Simulation summary

| compound | space group | method | calculated band gap [eV] |
|---|---|---|---|
| La2Ru3CoZn4 | P-4m2, #115 | optB88-vdW | 0.0 |